First-principles data

When KB₄CN₃ (Cmcm) is calculated with r2SCAN meta-GGA, the ΔEf is -1.01 eV atom⁻¹.
We ran r²SCANh on Bi₂MnO₄ (P4₂/mbc) and found that its ΔEf is -1.46 eV atom⁻¹.
We ran r2SCAN meta-GGA on NaSr₃SnSe₃ (I-43m) and found that its ΔEf is -1.79 eV atom⁻¹.
When Ti₄Cd₃ZnB₇ (Cmcm) is calculated with r2SCAN meta-GGA, the ΔEf is -0.77 eV atom⁻¹.
We ran r2SCAN meta-GGA on Rb₂CuZn₂Ga₂AlS₈ (Cc) and found that its ΔEf is -1.12 eV atom⁻¹.
We ran r2SCAN meta-GGA on Rh₄Sb₃Te₅ (R3) and found that its ΔEf is -0.52 eV atom⁻¹.
We ran r²SCAN+rVV10 on NbPt3 (Pmmn) and found that its ΔEf is -0.73 eV atom⁻¹.
We ran r2SCAN meta-GGA on ThMnAs₂ (P-3m1) and found that its ΔEf is -0.88 eV atom⁻¹.
We ran r2SCAN meta-GGA on FeZn (P4/nmm) and found that its ΔEf is 0.03 eV atom⁻¹.
When Lu₂CuO₄ (I4/mmm) is calculated with r²SCAN+U, the ΔEf is -2.97 eV atom⁻¹.
When TlMgF3 (P63/mmc) is calculated with r²SCAN+rVV10, the ΔEf is -3.12 eV atom⁻¹.
When YOsAl₂ (Cmcm) is calculated with r2SCAN meta-GGA, the ΔEf is -0.53 eV atom⁻¹.
When orthorhombic perovskite NdRuO₃ is calculated with r2SCAN meta-GGA, the ΔEf is -2.37 eV atom⁻¹.
When Hg₄SiTe₆ (P2₁3) is calculated with r²SCAN+rVV10, the ΔEf is -0.08 eV atom⁻¹.
We ran r2SCAN meta-GGA on LiYTe₂ (P-3m1) and found that its ΔEf is -1.54 eV atom⁻¹.
When Hf₃Ni₆Si₈ (P4/mmm) is calculated with r2SCAN meta-GGA, the ΔEf is -0.69 eV atom⁻¹.